DFT results

1. wet-chemical oxidation of the Ge-Ge bond in a GeF3-GeH3 cluster representing germanium by aqueous PAA (peracetic acid), reactants plus 3 explicit H2O, etchant conc. 1 M, multistep oxidative route: r2SCAN-D4/SMD//B3LYP-D4 (remark: this method missed its lab check; in ωB97M-V/SMD it lies below a neighboring minimum, so is no barrier from that side) ΔG of TS2 vs. separated reactants (H transfer, 25 °C) 15.7 kJ/mol
2. solution-phase oxidation by HO2⁻ of the Ge–Si linkage in Ge(SiH3)(OH)2–SiH3 (a cluster mimicking SiGe, with water as solvent), 1 further explicit water, etchant at 1 mol/L, multistep oxidation: r2SCAN-D4/SMD//B3LYP-D4 (remark: this method missed its lab check; no saddle was found, so a constrained structure stands in for it; with so few waters the separated reactants lie too high, so the etchant seems too reactive) free energy of the second transition state (Ge–Si bond breaking) relative to the isolated reactants at 25 °C -0.3 kJ/mol
3. aqueous cleavage of the Si-Sb bond of SiH2(OH)-SbH2 (a cluster model of antimony-doped silicon) by HF2⁻, 1 M etchant, 3 more waters treated explicitly, associative channel: DLPNO-CCSD(T)/CBS//B3LYP-D4 plus ωB97M-V/SMD solvation (remark: this method missed its lab check; in ωB97M-V/SMD it lies below a neighboring minimum, so is no barrier from that side) relative Gibbs energy of TS2 (Si-Sb cleavage and H transfer, 25 °C, separated reactants = 0) 27.4 kJ/mol
4. aqueous cleavage of the Si-N bond of Si(OPO(OH)2)(OH)2-NHSiH3 (a cluster model of nitride in phosphoric acid) by water, neat H₂O, associative path, 3 added explicit H₂O: LC-ωPBE-D3(BJ)/SMD//B3LYP-D4 (remark: this method missed its lab check; in ωB97M-V/SMD it lies below a neighboring minimum, so is no barrier from that side) ΔG of TS2 vs. separated reactants (H transfer, 25 °C) -5.8 kJ/mol
5. breaking of the Si-N bond in a cluster model of SiCN, Si(NH2)3-N(CH3)2, on reaction with OH⁻ in the aqueous phase, 1 M etchant, 3 more waters treated explicitly, associative channel: ωB97M-V/SMD//B3LYP-D4 (remark: this method missed its lab check; in ωB97M-V/SMD it lies below a neighboring minimum, so is no barrier from that side) ΔG of TS2 vs. separated reactants (H transfer, 25 °C) 40.0 kJ/mol
6. aqueous Si–N cleavage of the Si(OH)3-NHSiH3 cluster model of SiN_x with water as the reactant and HF as the promoter, 1 M etchant, 3 more waters treated explicitly, associative channel: r2SCAN-D4/SMD//B3LYP-D4 (remark: this method missed its lab check; in ωB97M-V/SMD it lies below a neighboring minimum, so is no barrier from that side) relative Gibbs energy of TS2 (Si-N cleavage and H transfer, 25 °C, separated reactants = 0) 26.7 kJ/mol
7. aqueous Si–N cleavage of the Si(NHSiH3)(OH)2-NHSiH3 cluster model of SiN_x with water as the reactant and H3PO4 as the promoter, 1 M etchant, 3 more waters treated explicitly, associative channel: r2SCAN-D4/SMD//B3LYP-D4 (remark: this method missed its lab check; in ωB97M-V/SMD it lies below a neighboring minimum, so is no barrier from that side) ΔG of TS2 vs. separated reactants (H transfer, 25 °C) 17.8 kJ/mol
8. Si(OH)2F–OSiH3 + H2O (aqueous Si–O cleavage assisted by HF, SiO2 cluster model), 1 M etchant, 3 more waters treated explicitly, associative channel: DLPNO-CCSD(T)/CBS//B3LYP-D4 plus ωB97M-V/SMD solvation (remark: this method missed its lab check; in ωB97M-V/SMD it lies below a neighboring minimum, so is no barrier from that side) ΔG of TS2 vs. separated reactants (H transfer, 25 °C) 67.8 kJ/mol